Simulation summary

compound	system	functional	remark	energy change on moving the solute from a substitutional site in bulk Au to the free-surface site where cleavage leaves it [eV]
Cl solute atom at the [1-10]-axis Σ11 symmetric tilt CSL boundary on the (113) plane of fcc Au	one impurity atom per 0.71 nm²	DFT-r2SCAN	not checked against measurements	-2.16